Crystal  Symmetry  Case  Theory  Remark  Highest zone-center phonon [cm⁻¹]
AgCu2Bi  Pmmn  -  DFT (r2SCAN)  without LO-TO splitting  203
CoMn  Pm-3m  -  DFT (r2SCAN)  without LO-TO splitting  279
La2Ag3AuSi4  C222  at 1.5 GPa  PET-MAD-S 1.6 (machine-learned potential)  without LO-TO splitting  407
monoclinic calcium manganese carbide (Ca₃MnC₄)  #12  -  DFT (PBEsol)  without LO-TO splitting  1520
tetragonal CaTaNO₂  #99  -  SevenNet-0+D3(BJ) (machine-learned potential)  doubtful: it relaxed to a cell whose proportions differ from the given one's by over 8%; without LO-TO splitting  727
orthorhombic magnesium cadmium sulfide (Mg₃CdS₄)  #65  -  DFT (r2SCAN)  without LO-TO splitting  332
tetragonal lead zinc sulfide (Pb₃ZnS₄)  #123  at the lattice parameters of Pb₃SnS₄  DFT (r2SCAN)  without LO-TO splitting  317
hexagonal intermetallic Hf₆PtAl₂  #189  -1% biaxial strain parallel to (112̄0)  DFT (PBEsol)  without LO-TO splitting  322